Pb3CdSeTe3 (Cm)
functional: SevenNet-l3i5 (machine-learned potential)
B0: 39 GPa

Hf2MoPt (P4/mmm), V_Pt^{0}, 32-atom cell
functional: r²SCAN
average outward displacement of the defect's nearest neighbors: -0.021 Å
largest atomic shift in the host crystal: 0.031 Å

Sc2NiPtPd2ZnCd (I2_12_12_1)
functional: MACE-MPA-0 (machine-learned potential)
polycrystalline transverse sound velocity: 2.064 km s⁻¹
Debye temperature (elastic): 272.0 K

La5Ag2Sn (I4/mcm)
functional: HSEsol
density of states within about 0.4 eV of the Fermi energy: 0.977 states/eV per atom

Ba3LaAg4 (P4/mmm)
functional: TASK
density of states within about 0.4 eV of the Fermi energy: 0.752 states/eV per atom

MnNiN2 (I-42d), (1 1 0) slab, 7.5 Å film
functional: GGA-PBEsol
workfunction: 5.14 eV

NbW4Mo (P3m1)
functional: r²SCAN
length of lattice vector a: 4.508 Å
lattice constant c: 5.503 Å
volumetric mass density: 15.85 g/cc
mean nearest-neighbour distance: 2.742 Å
shortest nearest-neighbor distance: 2.736 Å

Fe14CoGe (Cmmm), Co_Fe^{0} (site 1 of 6), 32-atom cell
functional: r²SCAN
density of states within about 0.4 eV of the Fermi energy: 0.518 states/eV per atom
DOS spin polarization near EF: -37.85 %
net spin magnetisation per cell: 76.47 μ_B
largest single-site spin moment (m_max): 2.831 μ_B